Simulation summary

CoMnLa$_{2}$Si$_{6}$ (Amm2), -2.25% biaxial strain in (001), no Poisson relaxation
functional: MACE-MPA-0 (machine-learned potential)
energy relative to the unstrained cell: 13.82 meV/atom
mean in-plane stress, positive in tension: -5.973 GPa

LaAuO2 (R-3m), at 4 GPa
functional: PET-OMAD-S (machine-learned potential)
volume: 18.4 Å³/atom

ZnIrBa$_{2}$O$_{6}$ (Fm$\bar{3}$m), biaxial ε$_{∥}$ = +1%, (001) plane
functional: PBEsol+SOC
remark: not the ground state
density of states within about 0.2 eV of the Fermi level: 0.507 states/eV per atom
largest spin moment on one atom: 0.828 μB
largest orbital moment on one atom, in size: 0.086 μB

Pt3ZnGa2 (P4/mmm)
functional: r2SCAN
resistivity times mean free path, ρλ (along c): 20.63 10⁻¹⁶ Ω m²

K4SiCN4 (C2/m)
functional: r2SCAN
static dielectric constant: 7.3

LaPd2SbAs (Cmcm)
functional: PBEsol
formation energy: -0.89 eV/atom

WNbSbP (Imm2)
functional: HSE06
formation energy: -0.28 eV/atom

Sn$_{2}$AgYS$_{4}$ (P2/m), +1% uniaxial deformation along [001]
functional: HSE06
calculated smallest direct gap: 1.376 eV